Calculated properties

* interstitial H near the a-Al$_2$O$_3$/a-SiO$_2$ interface, host a-SiO$_2$, depth from interface 1: 3.6 Å, bonded neighbors: 1 O at q = +1, 1 Si at q = -1: HSE06 hybrid DFT (remark: one site in one model; shallow levels aren't counted; its depth differs with its charge) q(E$_F$ = E$_{VBM}$), a-Al$_2$O$_3$ 1 e, most stable charge state when E$_F$ lies at the CBM of a-Al$_2$O$_3$ -1 e
* the reaction Ir(EtCp)(cod)* + O* → Ir(cyclo[CCH2CH2CHCHCH2CH2CH])(EtCp)* + OH* on Ir(211), cod: 1,5-cyclooctadiene: r2SCAN+rVV10//rev-vdW-DF2 (remark: this method puts whole depositions too far uphill; an adsorbate's ring lies on the surface, and has nearly left its metal) surface reaction energy ΔE, each adsorbate in its own cell -1.41 eV
* tetragonal strontium titanium oxide, Pd at the Ti position (Pd$_{Ti}$), net spin moment: 1 μB for charge -1, 2 μB for charge -2: r2SCAN meta-GGA (remark: depends on the cell's size; may include a distortion of the host itself; such barriers missed their lab check, and real ones can be far lower) ΔE$_b$ for electron capture, q = -1 (classical, from potential energy curves along the configuration coordinate) 0.06 eV
* threefold-coordinated Si atom with one dangling bond and three O neighbours, near the interface between SiO$_2$ and Si(001), 3.1 Å into the amorphous SiO2 from interface 1, total charge 0, reaction: Si• + HCl → Si-Cl + H: HSE06 hybrid DFT (remark: one path at one site in one model; not checked against measurements) initial-state energy relative to the isolated neutral dangling bond and gas-phase HCl -0.05 eV, transition-state energy, E$_{TS}$, with the bare neutral dangling bond and HCl in the gas phase as the energy zero 0.43 eV, FS energy referenced to the separated reactants, neutral dangling bond and gas-phase HCl -0.38 eV, ΔE(∞), reactants and products each at infinite separation -0.44 eV
* low-cristobalite SiO$_2$ (101) facet terminated by single silanols at 4.9/nm², C atom (in a molecule with no bond to the surface; bonded to 3 C and Hf; one of 2 alike) of intact adsorbed Hf(MeCp)2Me(OMe), areal coverage of 0.61 per square nanometer: r2SCAN ΔSCF on r2SCAN+rVV10 geometries (remark: not checked against measurements) core-level C 1s binding-energy shift (relative to C bonded to 3 C and Hf in gaseous Hf(MeCp)2Me(OMe)) 0.13 eV
* interstitial H in amorphous In-Sn-Zn oxide (In:Sn:Zn = 4:1:1), 150-atom sample no. 6: HISS (remark: a learned potential made the glass; the activation energy is too high, to judge by measurements on In-Ga-Zn oxides) long-range E$_m$ from the lowest-energy site in the +1 charge state 1.72 eV
* HF on Mo$_3$Si(110) with Si termination and an F precoverage of 14.8 per nm², supercell area of 1.35 nm²: r2SCAN+rVV10//rev-vdW-DF2 (remark: the same calculation in rev-vdW-DF2 missed its lab check on clean surfaces; the surface itself rearranges; the layer rearranges into a lower form than its reference; may include a further rebuilding of the surface) adsorption energy, with more negative values meaning stronger binding -0.29 eV, E$_{ads}$ − E$_{ads}$(clean surface), positive if weaker 0.02 eV
* clean W(110) surface, surface W atom (bonded to 10 W, and to O of the adsorbate; 0.1 Å above the adsorbate-free surface's top heavy atom; one of 2 alike) beside intact adsorbed CoCp(CO)2, areal coverage of 0.88 per square nanometer: r2SCAN on r2SCAN+rVV10 geometries (remark: at best metastable, as a reacted form is lower) W Bader charge (ground state) 0.20 e, net Bader charge of the core-ionized tungsten atom, core-hole charge included -0.35 e
* HBr/GaAs(110) (0.7 molecules nm⁻² adsorbed on the clean surface), 1.35 nm² supercell: rev-vdW-DF2//r2SCAN+rVV10 (remark: r2SCAN+rVV10 missed its lab check on level shifts) surface-modification-induced change in vacuum level relative to the electrostatic potential at the slab center 0.24 eV
* HfO$_2$:(Ca,W) in the polar Pca2₁ phase, on 6.25% and 6.25% of cation sites respectively, zero stress, single Hf$_{28}$Ca$_2$W$_2$O$_{64}$ SQS, single domain, axis 1 ∥ long axis, axis 3 ∥ P (fluorite reference): r2SCAN meta-GGA (remark: not checked against measurements) e33 piezoelectric coefficient -1.39 C/m2, e31 piezoelectric coefficient -2.31 C/m2, e32 piezoelectric coefficient -1.57 C/m2, e15 piezoelectric coefficient -0.34 C/m2, e24 piezoelectric coefficient 0.63 C/m2
* AlP (F-43m) with Te on 1.56% of the P sites (3.8×10²⁰ cm⁻³), periodic array of neutral dopants, at the undoped r2SCAN lattice, no spin-orbit coupling: LAK on r2SCAN geometries (remark: the same calculation in HSE06 missed its lab check) optical effective mass of the undoped host in the rigid-band approximation at the same electron concentration 0.419 m₀, bare plasma frequency ω$_p$ of the pristine host under rigid-band n-type doping to the same carrier density 1.12 eV
* otherwise bare InP(110), reaction Al(CH3)2* → AlCH3* + CH3* (decomposition of an adsorbed fragment; the group's CH3 moves to a surface In atom that is bonded to its site, and its Al atom bonds to a surface P atom that is two bonds from its site) at two bonded surface atoms (In-CH3 and P-Al(CH3)2), 1.47 nm² supercell: rev-vdW-DF2//r2SCAN+rVV10 (remark: r2SCAN+rVV10 missed its lab check on barriers; the surface rearranged as it relaxed) activation energy relative to the initial point of the path 0.72 eV, backward reaction barrier 0.29 eV
* amorphous phase of In-Ga-Zn-O with 1:2:1 cation stoichiometry, O atom (bonded to 3 In and 1 Zn; 2.81 Å from the defect) at an O vacancy holding two H (charge 0; as two H on metals; the missing O was bonded to 2 Ga and 1 Zn; nearest metals Zn at 1.7 Å, Ga at 1.9 Å, Ga at 2.1 Å, Ga at 3.1 Å and Zn at 3.3 Å): HSE06 on r2SCAN geometries (remark: such values missed their lab check; a learned potential made the glass) C_Q (e²qQ/h) of ¹⁷O 2.58 MHz
* vtms adsorbed on Al/Cu-terminated η2-CuAl(001) (axes b < c < a), vtms: vinyltrimethylsilane, SiC5H12: rev-vdW-DF2 (remark: this method missed its lab check on binding energies) Gibbs adsorption energy within the harmonic approximation at 200 °C and 10 Pa -0.30 eV, Gibbs adsorption energy within the harmonic approximation at 300 °C and 10 Pa -0.02 eV, Gibbs adsorption energy within the harmonic approximation at 400 °C and 10 Pa 0.27 eV
* monoclinic hafnium dioxide [P2$_1$/c], Be at the Hf position (Be$_{Hf}$), charge -1, spin 1/2, about C1 symmetry, nucleus: Hf with 7 O at 2.02 to 2.34 Å, 2.11 Å from the atom with the most spin: r2SCAN on HSE06 geometries (remark: this charge is never the stable one; the isotropic part lacks core polarization) isotropic hyperfine coupling constant of ¹⁷⁷Hf -29.1 MHz, axial part (A∥ − A$_{iso}$)/2 of the ¹⁷⁷Hf hyperfine tensor 1.32 MHz
* amorphous In-Zn-O with In:Zn = 1:3, O atom (bonded to 3 In; 3.15 Å from the defect) at an O vacancy holding two H (charge 0; as two H on metals; the missing O was bonded to 1 In and 3 Zn; nearest metals In at 2.0 Å, Zn at 2.1 Å, Zn at 2.1 Å, Zn at 2.3 Å and In at 3.3 Å): r2SCAN meta-GGA (remark: such values missed their lab check; a learned potential made the glass) C_Q (e²qQ/h) of ¹⁷O 4.70 MHz, electric-field-gradient (EFG) asymmetry η 0.73
* amorphous In-Ga oxide (In:Ga = 1:1), H atom (neighbours Ga at 1.67 Å (which has 4 O), In at 2.03 Å (4 O); nearest O at 2.35 and 2.36 Å) at an O vacancy with one H 2.1 Å away (charge -1; as H on metal; the missing O was bonded to 1 In and 2 Ga; the metals nearest to the vacant site are Ga at 1.4 Å, In at 1.7 Å, Ga at 2.5 Å, Ga at 3.4 Å and Ga at 3.4 Å): r2SCAN meta-GGA (remark: such values missed their lab check, which had only other elements; a learned potential made the glass; the structure isn't a minimum in HSE06; metals trap two of the electrons, and in HSE06 such forms are almost never as stable as charge +1) ²H C_Q 0.044 MHz, electric-field-gradient (EFG) asymmetry η 0.73
* SiF$_2$* on tetragonal MoSi$_2$(110) (Mo/Si termination): optB88-vdW//rev-vdW-DF2 (remark: the same calculation in rev-vdW-DF2 missed its lab check on binding energies) Gibbs adsorption energy within the harmonic approximation at 200 °C and 10 Pa -0.84 eV, Gibbs adsorption energy within the harmonic approximation at 300 °C and 10 Pa -0.59 eV, Gibbs adsorption energy within the harmonic approximation at 400 °C and 10 Pa -0.36 eV
* one Co adatom on the Au(111) surface biaxially compressed by 1.5%: r2SCAN+rVV10 shortest distance to an Au atom at the transition state of the lowest-barrier hop 2.46 angstrom, adatom z coordinate at the saddle point of the easiest hop, with the clean surface's topmost atom at z = 0 1.78 angstrom, q$_{Bader}$(TS), lowest-barrier hop 0.51 e, magnitude of the Hirshfeld atomic spin population N↑ − N↓ of the adatom at the easiest hop's saddle point 2.20 Bohr magnetons
* the gas-phase dissociative ionization e⁻ + Co(CF3)(CO)3 → Co(CF3)(CO)2⁺ + CO + 2 e⁻: PBE0-D3(BJ)//ωB97X-D3(BJ) (remark: not checked against measurements; a ground state's spin is unsure) thermochemical threshold at 0 K 9.12 eV
* amorphous phase of In-Ga-Zn-O with 2:1:3 cation stoichiometry, Zn atom (bonded to 4 O; to 5 O without the defect; 3.08 Å from the defect) at an O vacancy holding one H (charge -1; as H on metal; the missing O was bonded to 2 In and 2 Zn; nearest metals In at 2.2 Å, In at 2.3 Å, Zn at 2.4 Å, Ga at 2.9 Å and Zn at 3.0 Å): r2SCAN meta-GGA (remark: such values missed their lab check; a learned potential made the glass; it may ionize in a larger cell; metals trap two of the electrons, and in HSE06 such forms are almost never as stable as charge +1) C_Q (e²qQ/h) of ⁶⁷Zn -16.5 MHz, electric-field-gradient (EFG) asymmetry η 0.44
* beta-silicon nitride, C at the Si position next to Al at the Si position (C$_{Si}$–Al$_{Si}$), net magnetization 1 μB (q = 0), 0 μB (q = -1), metastable geometry for q = 0: DD-r2SCAN (remark: such barriers missed their lab check, and real ones can be far lower) hole capture barrier from Marcus theory (initial charge state -1) 0.06 eV
* the reaction Al(MeCp)I2* → AlI2* + (MeCp)* on Al-terminated D023-ZrAl3(110): optB88-vdW//rev-vdW-DF2 (remark: this method puts whole depositions too far uphill) surface reaction energy ΔE, each adsorbate in its own cell -0.10 eV
* AlH3(N(CH3)3) adsorbed on Al/Sc-terminated Al3Sc(111) precovered with 2.5 acac per nm², 2.03 nm² cell, acac: acetylacetonate: rev-vdW-DF2 (remark: this method missed its lab check on clean surfaces; it may split as it lands; an adsorbed state may be short-lived; the clean surface's cell may differ in width) E$_{ads}$ − E$_{ads}$(clean surface), positive if weaker 0.58 eV